Calculations on Al at the Σ3(111)[1-10] symmetric tilt CTB of fcc Rh (substituting for Rh, 3.2 solute atoms per nm²) with r2SCAN meta-GGA yield a shortest Al–Rh interatomic distance of 2.66 Å, a net atomic charge of the Al solute from Bader analysis of 2.11 e and a change in grain boundary normal expansion with respect to the clean boundary of 0.00 Å.